Crystal & Space group & Method & Result & lab value \\
\hline
chalcopyrite CdSiP2 & - & r²SCAN & average linear thermal expansion coefficient at 100 K 1.5 10⁻⁶/K; average linear thermal expansion coefficient at 200 K 3.9 10⁻⁶/K; average linear thermal expansion coefficient at 300 K 5.1 10⁻⁶/K; average linear thermal expansion coefficient at 400 K 5.7 10⁻⁶/K; average linear thermal expansion coefficient at 500 K 5.9 10⁻⁶/K; average linear thermal expansion coefficient at 700 K 6.2 10⁻⁶/K & linear thermal expansion coefficient 0 10⁻⁶/K (along c, 300 to 570 K) \\
rock-salt NbC & Fm-3m & r²SCAN & average linear thermal expansion coefficient at 1000 K 8.4 10⁻⁶/K; average linear thermal expansion coefficient at 1300 K 8.5 10⁻⁶/K & - \\
rock salt HfC & - & r²SCAN & average linear thermal expansion coefficient at 100 K 2.7 10⁻⁶/K; average linear thermal expansion coefficient at 200 K 4.5 10⁻⁶/K; average linear thermal expansion coefficient at 300 K 5.6 10⁻⁶/K; average linear thermal expansion coefficient at 400 K 6.2 10⁻⁶/K; average linear thermal expansion coefficient at 500 K 6.5 10⁻⁶/K; average linear thermal expansion coefficient at 700 K 6.8 10⁻⁶/K & linear thermal expansion coefficient 6.3 10⁻⁶/K (polycrystal, 298 to 1273 K) \\
Mg2HfO4 & C2/m & r²SCAN & average linear thermal expansion coefficient at 200 K 5.4 10⁻⁶/K; average linear thermal expansion coefficient at 300 K 7.1 10⁻⁶/K; average linear thermal expansion coefficient at 400 K 8.1 10⁻⁶/K; average linear thermal expansion coefficient at 500 K 8.6 10⁻⁶/K; average linear thermal expansion coefficient at 700 K 9.1 10⁻⁶/K; average linear thermal expansion coefficient at 1000 K 9.3 10⁻⁶/K & - \\
ScGe (scandium germanide) & No. 63 & r²SCAN & average linear thermal expansion coefficient at 100 K 6.8 10⁻⁶/K; average linear thermal expansion coefficient at 200 K 10.4 10⁻⁶/K; average linear thermal expansion coefficient at 300 K 11.4 10⁻⁶/K; average linear thermal expansion coefficient at 400 K 11.8 10⁻⁶/K; average linear thermal expansion coefficient at 500 K 12.0 10⁻⁶/K; average linear thermal expansion coefficient at 700 K 12.2 10⁻⁶/K & - \\
brownmillerite-type Ca2Al2O5 & - & r²SCAN & average linear thermal expansion coefficient at 100 K 4.1 10⁻⁶/K; average linear thermal expansion coefficient at 200 K 7.9 10⁻⁶/K; average linear thermal expansion coefficient at 300 K 9.8 10⁻⁶/K; average linear thermal expansion coefficient at 400 K 10.7 10⁻⁶/K; average linear thermal expansion coefficient at 500 K 11.3 10⁻⁶/K; average linear thermal expansion coefficient at 700 K 11.9 10⁻⁶/K & - \\
kotulskite (PdTe) & P63/mmc & r²SCAN & average linear thermal expansion coefficient at 1000 K 15.5 10⁻⁶/K & - \\
Ag2AlBS4 & I-4 & r²SCAN & average linear thermal expansion coefficient at 100 K 3.6 10⁻⁶/K; average linear thermal expansion coefficient at 200 K 6.4 10⁻⁶/K; average linear thermal expansion coefficient at 300 K 7.8 10⁻⁶/K; average linear thermal expansion coefficient at 400 K 8.4 10⁻⁶/K; average linear thermal expansion coefficient at 500 K 8.8 10⁻⁶/K; average linear thermal expansion coefficient at 700 K 9.1 10⁻⁶/K & - \\
MgCdGe2P4 & No. 82 & r²SCAN & average linear thermal expansion coefficient at 1000 K 6.4 10⁻⁶/K; average linear thermal expansion coefficient at 1300 K 6.5 10⁻⁶/K & - \\
ceria (CeO2) & No. 225 & r²SCAN & average linear thermal expansion coefficient at 1000 K 12.1 10⁻⁶/K; average linear thermal expansion coefficient at 1300 K 12.2 10⁻⁶/K & - \\
Mn2Al3 & P4132 & r²SCAN & average linear thermal expansion coefficient at 1000 K 19.0 10⁻⁶/K & - \\
hexagonal ZrO & - & r²SCAN & average linear thermal expansion coefficient at 100 K 2.0 10⁻⁶/K; average linear thermal expansion coefficient at 200 K 4.9 10⁻⁶/K; average linear thermal expansion coefficient at 300 K 6.4 10⁻⁶/K; average linear thermal expansion coefficient at 400 K 7.1 10⁻⁶/K; average linear thermal expansion coefficient at 500 K 7.5 10⁻⁶/K; average linear thermal expansion coefficient at 700 K 7.8 10⁻⁶/K & - \\